| compound | symmetry | system | theory | remark | result |
|---|---|---|---|---|---|
| monoclinic ZrO2 | P21/c | Mo on Zr's site, charge -1, spin 3/2, about C1 symmetry, nucleus: Zr with 7 O at 2.06 to 2.27 Å, 3.18 Å from the atom with the most spin | DD-PBE0 on HSE06 geometries | hardly checked against measurements for such a metal; the isotropic part is numerically unsure by about 3 MHz; the isotropic part lacks core polarization | ⁹¹Zr isotropic hyperfine coupling constant -4.32 MHz |
| Si3N4 on the polar faces of Al0.25Ga0.75N | - | N atom (bonded to 2 Si at 1.72 to 1.76 Å and 1 Ga at 1.97 Å; 0.0 Å from the defect's centre; 1.3 Å into the amorphous Si3N4 from the interface at the metal face (0001) of Al0.25Ga0.75N) at an N dangling bond (backed by two Si and one Ga) (charge +1; 1.3 Å into the amorphous Si3N4 from the interface at the metal face (0001) of Al0.25Ga0.75N) in a stack | r2SCAN ΔSCF on HSE06 geometries | atoms' shifts narrowly missed their lab check; one small model of the interface; includes a wider rearrangement of the stack; includes this model's interface dipole | ΔBE(N 1s) vs. the interior average of defect-free Al0.25Ga0.75N 0.34 eV |
| gaseous RuMeCl3 | - | name: trichloro(methyl)ruthenium | binary-encounter-Bethe (BEB) theory on G0W0 levels//ωB97X-D3(BJ) | not checked against measurements; a ground state's spin is unsure | peak value of the total electron ionisation cross-section Q_ion 19.1 Å²; peak position of the electron-impact ionization cross section 71 eV |
| the gas-phase dissociation Mg(OH)(acac) → Mg(OH) + acac | - | acac: acetylacetonato | CCSD(T)//ωB97X-D3(BJ) | not checked against measurements | energy required to break the bond at T = 0 K 5.22 eV |
| first transition state in the aqueous cleavage of the Si-Si bond of Si(OH)3-Si(OH)3 (a cluster model of silicon) by F⁻ | - | 3 further explicit waters, etchant at 1 mol/L, associative path; at this point: Si-F forms | B3LYP-D4/C-PCM | - | interatomic distance r(Si-Si) for the bond to the departing group 2.327 Å; unsigned wavenumber of the imaginary mode 105 cm⁻¹; internuclear distance of the nascent Si–F bond 2.149 Å; entering group–reaction centre–leaving group angle 76 deg |
| amorphous phase of In-Ga-Zn-O with 1:3:6 cation stoichiometry | - | O atom (bonded to 1 Ga and 3 Zn; 2.81 Å from the defect) at an O vacancy with one H 2.9 Å away (charge -1; as H on metal; the missing O was bonded to 1 Ga and 3 Zn; the metals nearest to the vacant site are Zn at 1.7 Å, Ga at 1.7 Å, Zn at 1.7 Å, Zn at 2.6 Å and Zn at 2.9 Å) | HSE06 on r2SCAN geometries | such values missed their lab check; a learned potential made the glass; metals trap two of the electrons, and in HSE06 such forms are almost never as stable as charge +1 | ¹⁷O C_Q 2.44 MHz |
| polar orthorhombic (Pca21) HfO2 with Lu on 6.25% of the cation sites and compensating vacancies on 1.56% of the O sites | - | (111) film at -2% biaxial strain, one quasi-random Hf30Lu2O63 cell, single domain, axis 1 the long one and 3 along the polarization as counted from fluorite | r2SCAN meta-GGA | not checked against measurements | elastic stiffness constant C44 93 GPa; elastic stiffness constant C55 92 GPa; elastic stiffness constant C66 131 GPa |
| CdTe | - | P(Te)-V(Te) associate, minimum-energy geometry along the jump path | DFT (PBEsol) | not checked against measurements | algebraically smallest eigenvalue of Pij, the elastic dipole tensor, in the +1 charge state with EF at the valence-band edge (positive if the crystal expands) 2.3 eV; median eigenvalue of Pij for q = +1 and EF = Ev (positive = lattice expansion) 2.4 eV; largest elastic dipole eigenvalue at charge +1, Fermi energy at the valence-band maximum (positive if the lattice expands) 2.9 eV |
| hydroxylated α-cristobalite SiO2(101) (single silanols, 4.9 OH/nm²) | - | O atom (in C8H23OSb2Si2; bonded to C and Sb; accepting an H bond from O) of the adsorbed product of the step O-Sb(OEt)2* + Sb(SiMe3)3 → O-Sb(OEt)(Sb(SiMe3)2)* + SiMe3(OEt) (earlier: Sb(OEt)3 binds at O-H and loses OEt as EtOH), coverage = 0.61/nm2 | PBEsol ΔSCF on r2SCAN+rVV10 geometries | not checked against measurements; the product may have lower forms; less sure, as electrons probably drifted into a level that the hole pulls down | core-level O 1s binding-energy shift (relative to O bonded to C and Sb in gaseous Sb(OEt)3) 0.15 eV |
| amorphous phase of In-Ga-Zn-O with 2:1:3 cation stoichiometry | - | O atom (bonded to 1 In, 1 Ga and 1 Zn; 3.94 Å from the defect) at an O vacancy (charge 0; the missing O was bonded to 1 In and 2 Zn; nearest metals Zn at 1.2 Å, In at 1.8 Å, Zn at 2.5 Å, Zn at 3.3 Å and Zn at 3.3 Å) | HSE06 on r2SCAN geometries | such values missed their lab check; a learned potential made the glass | ¹⁷O C_Q 5.12 MHz |
| a-GaZnO (Ga:Zn = 1:5) | - | Zn atom (bonded to 4 O; 3.70 Å from the defect) at interstitial H (charge -1; as H on metal; nearest metals Zn at 1.6 Å, Zn at 1.7 Å, Ga at 3.3 Å, Zn at 3.4 Å and Zn at 3.5 Å) | r2SCAN meta-GGA | not checked against measurements; a learned potential made the glass; usually not the lowest form at this charge; includes a lasting rearrangement of the glass; without the cell's charged background, about 0.2 eV higher per unit of positive charge; with the core hole its sign may differ | initial-state chemical shift of the Zn 1s binding energy from its mean in the defect-free film -0.29 eV; ΔEB(Zn 1s, initial state) with respect to the same site in the defect-free cell 0.10 eV |
| the reaction Ru(C6H6)(tmm)* → Ru(cyclo[CCHCHCHCHCH])(tmm)* + H* on Ru(0001) precovered with 3.1 tmm per nm² | - | 1.59 nm² cell, tmm: trimethylenemethane | harmonic transition-state theory on optB88-vdW//rev-vdW-DF2 | the same calculation in rev-vdW-DF2 missed its lab check on clean surfaces' barriers; the barrier may be too high, as the path starts above the reactants' lowest state; may be too fast, as any rise to the separated fragments isn't counted | decadic logarithm of the forward rate coefficient in s⁻¹ at 200 °C -7.9; decadic logarithm of the forward rate coefficient in s⁻¹ at 300 °C -4.4; decadic logarithm of the forward rate coefficient in s⁻¹ at 400 °C -2.0; log10(sr) at 300 °C, with sr the reactive sticking coefficient without blocking by the layer -15.4 |